Calculated properties

formula & symmetry & case & theory & remark & result \\
\hline
rubidium sodium zinc antimonide (RbNaZn2Sb2) & P-3m1 & - & PBEsol & doubtful & mean electronic relative permittivity 15.31; long-wavelength refractive index (mean over directions) 3.912 \\
PbCaAgNaCl6 & R3 & - & PBEsol & - & mean electronic relative permittivity 3.535; long-wavelength refractive index (mean over directions) 1.880; birefringence (extraordinary less ordinary index) 0.002 \\
InAl4P3As2 & R3m & at 4.5 GPa & r2SCAN+D3(BJ) & - & mean electronic relative permittivity 7.954; long-wavelength refractive index (mean over directions) 2.820; birefringence (extraordinary less ordinary index) 0.024 \\
Rb2PbSe2O8 & R-3m & on the lattice of K2PbSe2O8 & r2SCAN & - & mean electronic relative permittivity 3.192; long-wavelength refractive index (mean over directions) 1.787; birefringence (extraordinary less ordinary index) -0.083 \\